Sr₃SiO (space group Pnma, no. 62) was studied in r²SCAN, where its m_e* equals 0.19 m_0.

Within HSE, a Mg-for-Ti substitution (3-fold site) in Ti₃ZnC₂ MAX phase (1 out of 24) is found to have a N(E) within ~0.4 eV of E_F of 0.318 states/eV per atom.